{"compound": "RuIrO4", "space_group": "I41md", "system": "(100) surface, 9.5 Å film", "method": "HSE06", "E_vac − EF [eV]": 6.14}
{"compound": "Au6Sn3Bi", "space_group": "Cmc21", "system": "(100) surface, 9.3 Å film", "method": "HISS", "E_vac − EF [eV]": 4.30}
{"compound": "tetragonal Ni2Sb2Y", "space_group": "P4/nmm", "system": "(100) face, 4.4 Å film", "method": "r²SCAN+rVV10", "E_vac − EF [eV]": 4.40}
{"compound": "orthorhombic As4B2In3P", "space_group": "Imm2", "system": "(010) face, 7.6 Å film", "method": "r²SCAN+D4", "E_vac − EF [eV]": 4.56}
{"compound": "tetragonal CuGa2LaZn", "space_group": "I-4m2", "system": "(100) face, 6.4 Å film", "method": "r²SCAN+SOC", "E_vac − EF [eV]": 3.74}
{"compound": "hexagonal OZr", "system": "(10-11) face, 7.8 Å film", "method": "PBEsol", "E_vac − EF [eV]": 3.26}
{"compound": "cubic Co3Ni", "space_group": "Pm-3m", "system": "(111) face, 8.0 Å film", "method": "HSE06", "remark": "doubtful: the cells may be in different spin or electronic states, so their differences needn't come from the stated change", "E_vac − EF [eV]": 4.47}
{"compound": "monoclinic Ga2NbV2", "space_group": "C2/m", "system": "(001) face, 9.7 Å film", "method": "HSE06", "remark": "doubtful", "E_vac − EF [eV]": 2.84}
{"compound": "orthorhombic Al2GaHf3NiPd2", "space_group": "Amm2", "system": "(010) face, 18.2 Å film", "method": "mBEEF", "E_vac − EF [eV]": 4.12}
{"compound": "Co4Cu", "system": "(110) surface slab, about 12 Å thick ({210} on the underlying cubic axes)", "method": "HSE06", "E_vac − EF [eV]": 4.07}
{"compound": "tetragonal PdPt4Zn5", "space_group": "P4/mmm", "system": "(110) face, 8.0 Å film", "method": "LDA", "E_vac − EF [eV]": 5.02}
{"compound": "Au2Ag12In5", "system": "(100) film, about 13 Å thick (on the ordered crystal's own axes), with Pd for the outermost In", "method": "HSE06", "E_vac − EF [eV]": 4.32}